Calculated properties

Cd2ZnSSe2 (space group Cmc21), (110) surface, 6.2 Å film / hybrid DFT (HSE06) / specific surface energy: 0.58 J/m2
Pt3Pd2Ga(010) surface (space group C2/m), 4.2 Å film / PET-MAD-S 1.6 (machine-learned potential) / specific surface energy: 1.85 J/m2
half-Heusler NiMnSb (space group F-43m), neutral Sb vacancy defect, 24-atom cell, from the pure elements / PET-OMat-S (machine-learned potential) / formation energy: 3.69 eV
ThCuPO (space group P4/nmm), (100) surface, 3.9 Å film / BEEF-vdW / valence band maximum below the vacuum level: 4.14 eV
GaAl4N5(110) surface (space group I4/m), 4.6 Å film / DFT (LDA) / EA: 3.83 eV
Ba2CuF6 (space group Cmce) / r²SCAN+D3(BJ)-ATM / largest atomic spin magnetic moment: 0.768 Bohr magnetons
pentaniobium trisilicide (Nb5Si3) (space group Fmmm), W atom occupying a Nb lattice site (4-fold site), 1 in 20 / DFT-PBEsol / cell length a: 9.227 angstrom / b-axis length: 9.237 angstrom / length of lattice vector c: 11.81 angstrom / mean dopant-site bond length (CN = 4): 2.540 angstrom / change in average atomic volume: -0.557 %
Cs2AuCuSe2 (space group C2/m), neutral Au-on-Cs antisite, 36-atom cell / DFT-PBEsol / calculated maximum gap around the Fermi energy: 1.454 eV / calculated ε(lowest unoccupied) − ε(highest occupied): 1.454 eV
WCoPt2(100) surface (space group I4/mmm), 7.5 Å film / BEEF-vdW (remark: doubtful: it includes the strain energy of another functional's geometry) / specific surface energy: 2.44 J/m2
Ta2Pd4Au3(100) surface (space group C2/m), 8.4 Å film / HSEsol (remark: doubtful: it includes the strain energy of another functional's geometry) / specific surface energy: 2.58 J/m2
Ba2LaTaO6 (space group R-3), Fe atom occupying a Ta lattice site, 1 in 4 / hybrid DFT (HSE06) (remark: doubtful: it includes the strain energy of another functional's geometry) / substitution energy E_sub: 8.15 eV
FeRh6Pt (space group P4/mmm) / BLYP / DOS within ~0.4 eV of E_F: 1.297 states/eV per atom / largest atomic spin magnetic moment: 2.692 Bohr magnetons
Ti3TaAl4 (space group C2/m), neutral Ti antisite on the Al site (site 2 of 2), 32-atom cell, from the pure elements / DFT-PBEsol / formation energy: 0.72 eV
Ca3N2 (space group P-3m1), (10-11) surface, 14.8 Å film / hybrid DFT (HSE06) / calculated E_g (direct): 1.744 eV [measured: bulk Ca3N2 (α, anti-bixbyite, Ia-3): band gap = 1.55 eV]
LiBiF4 (space group I41/a), (101) surface, 4.8 Å film / DFT (r2SCAN) / valence band maximum below the vacuum level: 7.42 eV
Zr2RhAu6 (space group C2/m) / PET-OMat-S (machine-learned potential) / arithmetic mean of the Voigt and Reuss shear moduli: 42.47 GPa / modulus of elasticity (Hill average): 115.9 GPa / Poisson's ratio (Voigt–Reuss–Hill average): 0.365 / v_L (polycrystal): 3.662 km s⁻¹ / v_t (polycrystal): 1.688 km s⁻¹ / Debye temperature (elastic): 215.4 K
La2Pd2SiAs (space group P-6m2), (11-20) surface, 10.7 Å film / r²SCAN+SOC / DOS within ~0.2 eV of E_F: 0.611 states/eV per atom
AuCu6Sn5 (space group P-6m2) / DFT-PBEsol / DOS within ~0.4 eV of E_F: 0.376 states/eV per atom
Mg2Zn5O7 (space group Immm) / DFT-PBEsol / arithmetic mean of the Voigt and Reuss shear moduli: 80.12 GPa / modulus of elasticity (Hill average): 209.0 GPa / Poisson's ratio (Voigt–Reuss–Hill average): 0.304
ZrBrCl (space group P2_1/m) / r²SCAN+D3(BJ) / formation energy per atom: -1.83 eV/atom
BPSe4 (space group I-4), neutral H at an interstitial site, 30-atom cell, from the pure elements / DFT-PBEsol / formation energy: 0.91 eV
Co2Zr3Si4 (space group C2/m) / DFT-PBEsol / DOS within ~0.4 eV of E_F: 0.606 states/eV per atom
cinnabar-type mercuric selenide, Sn atom occupying a Se lattice site, 1 in 12 / r²SCAN+D3(BJ)-ATM (remark: doubtful: it includes the strain energy of another functional's geometry) / substitution energy E_sub: 1.61 eV
TiTaO4 (space group P21/c), neutral Ta-on-Ti antisite, 36-atom cell, from the pure elements / SevenNet-l3i5 (machine-learned potential) / formation energy: 1.51 eV
SrAuZn2Sn (space group I4mm), neutral Sr vacancy defect, 25-atom cell, from the pure elements / r²SCAN+D3(BJ)+SOC / formation energy: 3.73 eV
Pb2SeTe(101) surface (space group I4_1/amd), 11.2 Å film / DFT (LDA) / EA: 4.05 eV
TiRu3O8 (space group P2/m), neutral Ti antisite on the Ru site (site 2 of 2), 48-atom cell / mBEEF / DOS within ~0.4 eV of E_F: 0.573 states/eV per atom
Ba3Ru4Ga4 (space group I-42m), neutral Ru vacancy, 33-atom cell, from the pure elements / hybrid DFT (HSE06) (remark: doubtful: it includes the strain energy of another functional's geometry) / formation energy: 0.39 eV
In3GaAs4 (space group P3m1), neutral In antisite on the As site (site 1 of 4), 32-atom cell, from the pure elements / hybrid DFT (HSE06) (remark: doubtful: it includes the strain energy of another functional's geometry) / formation energy: 2.42 eV
Cs2SnCl3Br (space group I4mm), Sb atom occupying a Sn lattice site, 1 in 5 / mBEEF / calculated maximum gap around the Fermi energy: 1.068 eV / calculated ε(lowest unoccupied) − ε(highest occupied): 0.000 eV
Bi5SbS2Te7 (space group Cm), 2D sheet, 1 layer / HISS / calculated E_g: 1.55 eV
bismuth indate (BiInO3) (space group Pnma) / optB88-vdW / calculated maximum gap around the Fermi energy: 2.507 eV / calculated ε(lowest unoccupied) − ε(highest occupied): 2.507 eV